Calculations on SrCd2Ag3 in P6/mmm with MACE-MPA-0 (machine-learned potential) yield an incompressibility of 47 GPa.

With PET-MAD-S 1.6 (machine-learned potential), we obtain for NaRhTe2 in P-3m1 an incompressibility of 47 GPa.

With DFT-PBEsol, we obtain for Sr8RuIr3 in Pm-3m an incompressibility of 41 GPa.

With DFT-PBEsol, we obtain for As1 K1 Sn1 in P3m1 an incompressibility of 27 GPa.

With PET-MAD-S 1.6 (machine-learned potential), we obtain for La4 Pd3 Pt3 Sr2 in I4/mmm an incompressibility of 62 GPa.

Calculations on L11 PtPd in R-3m with DFT-PBEsol yield an incompressibility of 250 GPa.

With rVV10, we obtain for S2 Se4 W1 Zr2 in P3m1 an incompressibility of 39 GPa.

With PET-OMat-S (machine-learned potential), we obtain for Au1 N1 Ti3 in Pm-3m an incompressibility of 178 GPa.

Calculations on Ba1 Ca1 O8 W2 in I-4 with DFT (r2SCAN) yield an incompressibility of 71 GPa.

With DFT-PBEsol, we obtain for As4 Ga1 Sb3 in P-3m1 an incompressibility of 68 GPa.

Calculations on SrRhP in P-6m2 with HISS yield an incompressibility of 95 GPa.

Calculations on In2 Pd1 in Fm-3m with DFT-PBEsol yield an incompressibility of 91 GPa.